r²SCAN + spin-orbit coupling gives PbBeGeO4 (space group Cm) a r2SCAN gap with the coupling of 4.01 eV. r²SCAN+U+rVV10 gives MnVI6 (space group C2/m) a states at the Fermi level of 0.73 per eV per atom.